Computed values

trigonal CsPbScF6 (P312) by r2SCAN -> electrons per atom (filled shells, Cs 5p) 6.0, band centre from the valence band top (filled shells, Cs 5p) -5.30 eV, electrons per atom (filled shells, Pb 6s) 1.9, band centre from the valence band top (filled shells, Pb 6s) -4.20 eV, electrons per atom (filled shells, Pb 6p) 0.6, band centre from the valence band top (filled shells, Pb 6p) -3.09 eV
cubic MnCoNiIn (F-43m) by r2SCAN -> electrons per atom (filled shells, In 5s) 1.3, band centre from the Fermi level (filled shells, In 5s) -6.73 eV, electrons per atom (filled shells, In 5p) 2.8, band centre from the Fermi level (filled shells, In 5p) -3.47 eV
Ba3LaO4 (C2/m) by r2SCAN -> electrons per atom (filled shells, O 2p) 5.1, band centre from the Fermi level (filled shells, O 2p) -4.33 eV
orthorhombic RbErZnS3 (Cmcm) by r²SCAN+rVV10 -> electrons per atom (filled shells, Rb 4p) 6.0, band centre from the valence band top (filled shells, Rb 4p) -10.01 eV, electrons per atom (filled shells, Er 5d) 1.9, electrons per atom (filled shells, Zn 3d) 10, band centre from the valence band top (filled shells, Zn 3d) -6.16 eV, electrons per atom (filled shells, S 3p) 5.0
triclinic ZnV2O4 (P1) by r²SCAN+U -> electrons per atom (filled shells, Zn 3d) 9.9, band centre from the valence band top (filled shells, Zn 3d) -6.05 eV, electrons per atom (filled shells, V 3d) 3.1, band centre from the valence band top (filled shells, V 3d) -2.58 eV, electrons per atom (filled shells, O 2p) 5.1, band centre from the valence band top (filled shells, O 2p) -4.70 eV
tetragonal TaCo2Rh (P4/mmm) by r2SCAN -> electrons per atom (filled shells, Ta 5d) 4.0, band centre from the Fermi level (filled shells, Ta 5d) -3.36 eV, electrons per atom (filled shells, Co 3d) 7.8, band centre from the Fermi level (filled shells, Co 3d) -2.05 eV, electrons per atom (filled shells, Rh 4d) 8.3, band centre from the Fermi level (filled shells, Rh 4d) -3.32 eV
tetragonal Rb3Mn2Br5Cl2 (I4/mmm) by r²SCAN+U+rVV10 -> electrons per atom (filled shells, Cl 3p) 5.7, band centre from the valence band top (filled shells, Cl 3p) -1.69 eV
rhombohedral HgRhF6 (R-3) by r2SCAN -> electrons per atom (filled shells, Hg 5d) 9.9, band centre from the valence band top (filled shells, Hg 5d) -4.69 eV, electrons per atom (filled shells, Rh 4d) 6.6, band centre from the valence band top (filled shells, Rh 4d) -3.31 eV, electrons per atom (filled shells, F 2p) 5.6, band centre from the valence band top (filled shells, F 2p) -3.83 eV
tetragonal MgIn2Bi (P4/mmm) by r²SCAN+rVV10 -> electrons per atom (filled shells, In 5s) 1.4, band centre from the Fermi level (filled shells, In 5s) -4.83 eV, electrons per atom (filled shells, In 5p) 2.0, electrons per atom (filled shells, Bi 6s) 1.8, band centre from the Fermi level (filled shells, Bi 6s) -10.88 eV, electrons per atom (filled shells, Bi 6p) 3.6
tetragonal La2CuGa7 (P4mm) by r2SCAN -> electrons per atom (filled shells, La 5d) 2.1, band centre from the Fermi level (filled shells, La 5d) -2.73 eV, electrons per atom (filled shells, La 4f) 0.2, band centre from the Fermi level (filled shells, La 4f) -1.60 eV, electrons per atom (filled shells, Cu 3d) 9.7, band centre from the Fermi level (filled shells, Cu 3d) -3.59 eV
trigonal IrGe4 (P3_121) by r2SCAN -> electrons per atom (filled shells, Ir 5d) 8.0, band centre from the Fermi level (filled shells, Ir 5d) -3.55 eV, electrons per atom (filled shells, Ge 4s) 1.5, band centre from the Fermi level (filled shells, Ge 4s) -8.37 eV, electrons per atom (filled shells, Ge 4p) 2.5, band centre from the Fermi level (filled shells, Ge 4p) -4.03 eV
monoclinic C15H12ClN3O4 (Cc) by r²SCAN+rVV10 -> electrons per atom (filled shells, N 2p) 2.9, band centre from the valence band top (filled shells, N 2p) -5.94 eV, electrons per atom (filled shells, Cl 3p) 5.0, band centre from the valence band top (filled shells, Cl 3p) -3.55 eV
Tl3Mg2NiF9 (P-3m1) by r²SCAN+U -> electrons per atom (filled shells, Tl 6s) 1.9, band centre from the valence band top (filled shells, Tl 6s) -1.92 eV, electrons per atom (filled shells, Tl 6p) 0.5, band centre from the valence band top (filled shells, Tl 6p) -3.72 eV, electrons per atom (filled shells, Ni 3d) 8.1, band centre from the valence band top (filled shells, Ni 3d) -2.71 eV
orthorhombic Mg14GaSb (Amm2) by r2SCAN -> electrons per atom (filled shells, Sb 5p) 4.4, band centre from the Fermi level (filled shells, Sb 5p) -3.50 eV
CaSb2 (P21/m) by r²SCAN+rVV10 -> electrons per atom (filled shells, Sb 5s) 1.8, band centre from the Fermi level (filled shells, Sb 5s) -9.49 eV, electrons per atom (filled shells, Sb 5p) 3.8, band centre from the Fermi level (filled shells, Sb 5p) -2.96 eV
orthorhombic Na4Mn2O5 (Fddd) by r²SCAN+U -> electrons per atom (filled shells, Mn 3d) 5.0, band centre from the valence band top (filled shells, Mn 3d) -3.10 eV, electrons per atom (filled shells, O 2p) 5.2, band centre from the valence band top (filled shells, O 2p) -2.53 eV
tetragonal YRu2IrB (P4/mmm) by r2SCAN -> electrons per atom (filled shells, Y 4d) 2.1, band centre from the Fermi level (filled shells, Y 4d) -2.25 eV, electrons per atom (filled shells, Ru 4d) 7.3, band centre from the Fermi level (filled shells, Ru 4d) -2.03 eV, electrons per atom (filled shells, Ir 5d) 7.9, band centre from the Fermi level (filled shells, Ir 5d) -2.83 eV
cubic TmRuGa3 (Pm-3m) by r2SCAN -> electrons per atom (filled shells, Ga 4p) 2.0, band centre from the Fermi level (filled shells, Ga 4p) -3.37 eV
SrCuAg (I-4m2) by r2SCAN -> electrons per atom (filled shells, Cu 3d) 9.9, band centre from the Fermi level (filled shells, Cu 3d) -2.72 eV, electrons per atom (filled shells, Ag 4d) 9.9, band centre from the Fermi level (filled shells, Ag 4d) -5.18 eV
monoclinic La2Ru2Cu (C2/c) by r2SCAN -> electrons per atom (filled shells, Cu 3d) 9.7, band centre from the Fermi level (filled shells, Cu 3d) -2.90 eV
NiAuSb2 (P-3m1) by r2SCAN -> electrons per atom (filled shells, Ni 3d) 8.9, band centre from the Fermi level (filled shells, Ni 3d) -2.10 eV, electrons per atom (filled shells, Au 5d) 9.7, band centre from the Fermi level (filled shells, Au 5d) -4.99 eV, electrons per atom (filled shells, Sb 5s) 1.8, band centre from the Fermi level (filled shells, Sb 5s) -9.56 eV
cubic VMnRuAl (F-43m) by r2SCAN -> electrons per atom (filled shells, V 3d) 3.8, band centre from the Fermi level (filled shells, V 3d) -2.61 eV, electrons per atom (filled shells, Mn 3d) 5.9, band centre from the Fermi level (filled shells, Mn 3d) -2.36 eV, electrons per atom (filled shells, Ru 4d) 7.5, band centre from the Fermi level (filled shells, Ru 4d) -3.22 eV
cubic NbMnIrGa (F-43m) by r2SCAN -> electrons per atom (filled shells, Ga 4s) 1.1, band centre from the Fermi level (filled shells, Ga 4s) -8.13 eV, electrons per atom (filled shells, Ga 4p) 2.6, band centre from the Fermi level (filled shells, Ga 4p) -4.17 eV
monoclinic NaC6O2Br4 (P2_1/c) by r²SCAN+rVV10 -> electrons per atom (filled shells, C 2p) 2.4, band centre from the valence band top (filled shells, C 2p) -6.06 eV, electrons per atom (filled shells, O 2p) 4.7, band centre from the valence band top (filled shells, O 2p) -4.16 eV, electrons per atom (filled shells, Br 4p) 4.9, band centre from the valence band top (filled shells, Br 4p) -3.36 eV